{"compound": "Y₄PdCu₂Zn", "space_group": "No. 166", "method": "r²SCAN", "density of states within about 0.2 eV of the Fermi level [states/eV per atom]": 0.553}
{"compound": "HfRhAl", "space_group": "No. 62", "system": "(001) slab, d_slab = 11.2 Å", "method": "HSE06", "density of states within about 0.2 eV of the Fermi level [states/eV per atom]": 0.380}
{"compound": "NbRh2Al3", "system": "(110) film, about 8 Å thick (on the ordered crystal's own axes), with Cu for the outermost Al", "method": "PBEsol", "density of states within about 0.2 eV of the Fermi level [states/eV per atom]": 0.698}
{"compound": "Zr₂CoGa", "space_group": "No. 11", "system": "(010) slab, d_slab = 5.6 Å", "method": "PBEsol", "density of states within about 0.2 eV of the Fermi level [states/eV per atom]": 1.172}
{"compound": "UIrSi₃", "space_group": "No. 107", "method": "PBEsol", "density of states within about 0.2 eV of the Fermi level [states/eV per atom]": 1.378, "spin polarisation near the Fermi level [%]": 66.63, "largest spin moment on one atom [μB]": 1.910}
{"compound": "Zr3Ru2NiGa3", "space_group": "P-62m", "system": "(10-10) surface, 18.4 Å film", "method": "r²SCAN", "density of states within about 0.2 eV of the Fermi level [states/eV per atom]": 0.631}
{"compound": "HfPdAgAl", "space_group": "No. 216", "method": "MS-PBEl", "density of states within about 0.2 eV of the Fermi level [states/eV per atom]": 0.392, "mean Fermi velocity [10⁵ m/s]": 5.386}
{"compound": "Ti₂TaAl₉", "space_group": "No. 12", "system": "(100) slab, d_slab = 20.5 Å", "method": "PBEsol", "density of states within about 0.2 eV of the Fermi level [states/eV per atom]": 0.480}